DFT results

hexagonal Sc<sub>3</sub>Ru<sub>3</sub>BP<sub>2</sub> (space group P-62m), (10-10) slab, thickness t = 16.9 Å | HSE12s | D(E) averaged from about 0.2 eV below to about 0.2 eV above E<sub>F</sub>: 0.241 states/eV per atom